Calculated properties

We ran r2SCAN+rVV10 on NaTlSn$_{2}$I$_{6}$ in No. 146 and found that its avg. Bader charge (Na) is 0.87 e, its avg. Bader charge (Tl) is 0.61 e, its avg. Bader charge (Sn) is 0.99 e and its avg. Bader charge (I) is -0.57 e.
We ran r2SCAN on Pb$_{4}$ZrSb$_{3}$O$_{13}$ in No. 160 and found that its avg. Bader charge (Pb) is 1.30 e, its avg. Bader charge (Zr) is 2.69 e, its avg. Bader charge (Sb) is 3.03 e and its avg. Bader charge (O) is -1.31 e.
We ran r2SCAN+rVV10 on C8H4N4O2Pb in C2221 and found that its avg. Bader charge (Pb) is 1.44 e, its avg. Bader charge (C) is 0.32 e, its avg. Bader charge (O) is -1.26 e, its avg. Bader charge (N) is -0.46 e and its avg. Bader charge (H) is 0.09 e.
We ran r2SCAN on LiBaGaF6 in P312 and found that its avg. Bader charge (Li) is 0.92 e, its avg. Bader charge (Ba) is 1.77 e, its avg. Bader charge (Ga) is 2.19 e and its avg. Bader charge (F) is -0.81 e.